Simulation summary

compound	system	theory	remark	result
clean Al(110) + 13.3 F/nm²	recoil ejection of F from the surface, kick along the outward normal to the F atom, which has 1 F-Al bond to the surface and is outermost, 0.90 nm² cell at 0 K	RPBE on r2SCAN geometries	the same calculation in r2SCAN missed its lab check on differences between elements' cohesive energies	frozen-atom removal energy (to take neutral F far away with every atom frozen) 6.75 eV
H-passivated Si(111) (initially one H per top-layer Si) with HF added at a coverage of 1.7 nm⁻²	recoil ejection of Si from the surface, kick along the outward normal to the Si atom and not to its ligands, which has 1 Si-Si, 2 Si-F and 1 Si-H bonds to the surface or its ligands and lies 0.65 Å below the highest atom, 1.15 nm² cell at 0 K	RPBE on r2SCAN geometries	the same calculation in r2SCAN missed its lab check on differences between elements' cohesive energies	frozen-atom removal energy (to take neutral Si far away with every atom frozen) 13.98 eV